First-principles data

Q: What does r2SCAN give for a (0001) thin film of Co3V (slab thickness of about 14 Å) (remark: doubtful)?
A: The theoretical VBM–CBM gap is 0.00 eV.

Q: What does HSE06 give for orthorhombic BiScO3 (Pnma)?
A: The theoretical VBM–CBM gap is 4.08 eV.

Q: What does PBEsol give for Tl2ZnF4 (I4/mmm)?
A: The theoretical VBM–CBM gap is 3.45 eV.

Task: estimate the SCAN+rVV10 result for TaNb3P8 (P1).
Answer: theoretical VBM–CBM gap 0.00 eV

Q: What does rVV10 give for a freestanding sheet of monoclinic UB2O6 (C2/c) (layer count 1)?
A: The theoretical VBM–CBM gap is 2.39 eV.

Task: estimate the r2SCAN result for the (110) surface of Y3Ru2Au (P4/mmm) (12.0 Å film).
Answer: theoretical VBM–CBM gap 0.00 eV

Task: estimate the HSEsol result for the (100) face of monoclinic Ta2Zr3C5 (C2/m) (14.0 Å thin film).
Answer: theoretical VBM–CBM gap 0.00 eV

Q: What does HISS give for the (001) face of monoclinic Cu3Pt2Co2 (C2/m) (11.9 Å thin film)?
A: The theoretical VBM–CBM gap is 0.00 eV.

Q: What does HSE06 give for the (010) face of orthorhombic Sn2AuCu2Ag (Cmcm) (18.9 Å thin film)?
A: The theoretical VBM–CBM gap is 0.00 eV.

Q: What does optPBE-vdW give for tetragonal RuNb?
A: The theoretical VBM–CBM gap is 0.00 eV.

Task: estimate the optB86b-vdW result for Sc2Co3Al (R-3m).
Answer: theoretical VBM–CBM gap 0.00 eV

Task: estimate the HSEsol result for hexagonal ordered YAs0.5Sb0.5 (P63/mmc).
Answer: theoretical VBM–CBM gap 0.00 eV

As measured, AlLaO3 (amorphous) has a band gap of 5.6 eV.
Q: What does HSE06 give for orthorhombic AlLaO3 (Imma)?
A: The theoretical VBM–CBM gap is 5.15 eV.

Q: What does r2SCAN+D3(BJ) give for Ca3VN3 (Cmcm)?
A: The theoretical VBM–CBM gap is 1.05 eV.

Q: What does PBEsol give for the (110) face of thortveitite-type Sc2Ge2O7 (C2/m) (10.3 Å thin film)?
A: The theoretical VBM–CBM gap is 4.06 eV.

Task: estimate the HSE12s result for the (100) surface of Pt2PdB (Cmcm) (6.7 Å film).
Answer: theoretical VBM–CBM gap 0.00 eV

Q: What does HSE06 give for the (010) surface of HgZn2SSe2 (Imm2) (8.1 Å film)?
A: The theoretical VBM–CBM gap is 1.91 eV.

Q: What does HSE06+D3 give for a sheet of Zr2TiSn2Se10 (C2/m) (1 layer)?
A: The theoretical VBM–CBM gap is 0.97 eV.

Task: estimate the HSE06 result for a (001) thin film of CuNb2 (roughly 9 Å in thickness, outermost Nb sites occupied by Zr).
Answer: theoretical VBM–CBM gap 0.00 eV

Task: estimate the optB88-vdW result for tetragonal GaIr2TiLa (I-4m2).
Answer: theoretical VBM–CBM gap 0.00 eV

Task: estimate the HSE03 result for the (110) face of monoclinic CoY3Te (P21/m) (13.8 Å thin film).
Answer: theoretical VBM–CBM gap 0.00 eV

Q: What does r2SCAN give for the (10-10) surface of Zr3IrGa5 (P-62m) (17.2 Å film)?
A: The theoretical VBM–CBM gap is 0.00 eV.

Task: estimate the HSE06+D3 result for a freestanding sheet of monoclinic PtTiSe4 (C2/m) (3-layer stack).
Answer: theoretical VBM–CBM gap 1.07 eV

Task: estimate the r2SCAN result for triclinic ordered InTe0.5S2.5 (P1).
Answer: theoretical VBM–CBM gap 2.08 eV

Q: What does r2SCAN give for tetragonal RhYP (I41md)?
A: The theoretical VBM–CBM gap is 0.00 eV.

Q: What does r2SCAN give for hexagonal GaAuHf4N2 (P-6m2)?
A: The theoretical VBM–CBM gap is 0.00 eV.

In the lab, Si0.8C0.2 (alloy, amorphous) shows a band gap of 2.0 eV (film, plasma-deposited from SiH4 and C2H4).
Q: What does vdW-DF3-opt2 give for the (11-20) face of rhombohedral Si4C (R-3m) (5.2 Å thin film)?
A: The theoretical VBM–CBM gap is 0.00 eV.

Task: estimate the HSE06 result for the (010) face of orthorhombic Mo3V2Ta3 (Immm) (11.2 Å thin film).
Answer: theoretical VBM–CBM gap 0.00 eV

Q: What does TASK give for monoclinic Ga2Sc5N7 (C2/m)?
A: The theoretical VBM–CBM gap is 1.55 eV.

Task: estimate the LDA result for the (110) face of tetragonal Al3CoRhIr (P4mm) (4.2 Å thin film).
Answer: theoretical VBM–CBM gap 0.00 eV

Task: estimate the r2SCAN result for the (110) face of tetragonal YCa4Se5 (I4/mmm) (11.6 Å thin film).
Answer: theoretical VBM–CBM gap 0.00 eV

Q: What does PBEsol give for tetragonal ordered Ta2W0.5Mo2.5 (P4/mmm)?
A: The theoretical VBM–CBM gap is 0.00 eV.